1. (101) face of alpha-cristobalite SiO2 carrying 4.9 hydroxyls per square nanometre as single silanols, C atom (in C5H14OSbSeSi; bonded to 2 H, O and C) of the adsorbed product of the step O-Sb(OEt)2* + Se(SiMe3)2 → O-Sb(OEt)(Se(SiMe3))* + SiMe3(OEt) (earlier: Sb(OEt)3 binds at O-H and loses OEt as EtOH), adsorbed at an areal density of 0.61/nm²: r2SCAN+rVV10 (remark: the product may have lower forms) bond length C-H 1.10 Å, bond length C-O 1.44 Å, bond length C-C 1.51 Å, height above the adsorbate-free surface's top heavy atom 2.1 Å
2. surface-hydroxylated m-ZrO2(-111) (4.5 OH_br/nm²), C atom (bonded to 2 H, O and C) of intact adsorbed BuOH, adsorbed at an areal density of 0.75/nm²: r2SCAN+rVV10 (remark: a bond of the surface opens) bond length C-H 1.09 Å, bond length C-O 1.43 Å, bond length C-C 1.52 Å, height above the adsorbate-free surface's top heavy atom 1.3 Å
3. bare MgO(100), C atom (bonded to 3 H and C; one of 6 alike) of intact adsorbed W(NtBu)2(NMe2)2, coverage 0.57 per nm²: r2SCAN+rVV10 bond length C-H 1.09 Å, bond length C-C 1.53 Å, height above the adsorbate-free surface's top heavy atom 3.0 Å